DFT results

- La2 O5 Re1 (I4/m): HSE06 calculated band gap 2.13 eV
- Ir1 Si1 U1 (Pnma): PBE calculated band gap 0.00 eV
- Ac1 Al1 Ca1 O4 (I4mm): TASK calculated band gap 4.51 eV
- Fe1 Mn1 Se2 (Pccm): HSE06 calculated band gap 2.12 eV
- FeRhO2(OH)2 (P21/c): r²SCAN calculated band gap 0.84 eV
- Cl1 F2 Rb1 Sn1 (Cm): HSE06 calculated band gap 4.20 eV
- Na2 S1 (P4$_{2}$/mnm): HSE06 calculated band gap 2.83 eV
- Rb3LaSb2 (Ibam): HSE06 calculated band gap 1.52 eV
- CsTl4I5 (P4/mmm): rev-vdW-DF2 calculated band gap 1.84 eV
- beta-Y$_{2}$NCl$_{3}$: HSE06 calculated band gap 3.10 eV
- Ag1 Cs1 Np1 S3 (Cmcm): r²SCAN calculated band gap 0.90 eV
- La2ThSnS6 (P21/m): r²SCAN+rVV10 calculated band gap 1.50 eV
- Ba1 Ra1 Te2 (R$\bar{3}$m): HSEsol calculated band gap 2.29 eV
- B2 Be3 Ga2 S9 (Cc): HSE06 calculated band gap 3.91 eV
- Ag2PtCl6 (R-3): DD-r²SCANH with spin-orbit coupling calculated band gap 3.35 eV
- Ba2 Bi2 Ca1 (Cmc2$_{1}$): HSE06 calculated band gap 1.36 eV